When TiSSe (No. 9) is calculated with DFT-PBEsol, the volume is 25.4 Å³ per atom.
We ran rev-vdW-DF2 on Hf3STe5 (No. 156) and found that its volume is 28.5 Å³ per atom.
We ran SevenNet-0+D3(BJ) (machine-learned potential) on Sr2NbN3 (C2/c) (-1% biaxial strain in the (001) plane) and found that its volume is 17.2 Å³ per atom.
When WMoO5 (Amm2) (at 2 GPa) is calculated with DFT-PBEsol, the volume is 13.0 Å³ per atom.
We ran DFT-r2SCAN on MoCoGe (No. 62) (at 6 GPa) and found that its volume is 12.9 Å³ per atom.
When Fe3PtPd2Ni2 (Amm2) (+0.5% biaxial strain in the (010) plane) is calculated with PET-OMat-S (machine-learned potential), the volume is 13.2 Å³ per atom.
When Ca3Cu2O5 (Immm) (-0.5% biaxial strain in the (010) plane) is calculated with DFT-PBEsol, the volume is 11.9 Å³ per atom.
When Ge4SiC (No. 156) (-3% biaxial strain in the (0001) plane) is calculated with SG4, the volume is 17.4 Å³ per atom.